Calculated properties

With PBEsol, we obtain for BeCuSeTe (No. 9) a reflectance R at λ = 589 nm of 7.919 %, a real refractive index (589 nm) of 1.486, an absorption index k at 589 nm of 0.524, a real refractive index (193 nm) of 2.078 and an absorption index k at 193 nm of 2.085.

With HSE06, we obtain for InAl3P3Sb (No. 6) an electron effective mass of 0.31 m0.

Calculations on a 2D form of InGaS2Se (No. 36) (3-layer stack) with SCAN+rVV10 (remark: doubtful: the cell may not be fully relaxed) yield an ionization potential (IP) of 6.7 eV.

With r2SCAN, we obtain for a neutral missing Ti atom (V_{Ti}) (site 2 of 2) in Ti4Pd5Zn (No. 123) (cell size N_atoms = 40) a D(E) averaged from about 0.4 eV below to about 0.4 eV above E_F of 0.963 states/eV per atom.